the study of adsorption in HSE06+D4 (starting from r2SCAN+rVV10's structures) run on chalcopyrite LiInSe2 (110) finished: energy change on carbon adsorption using the HSE06 hybrid functional with Grimme's D4 dispersion = 5.65 eV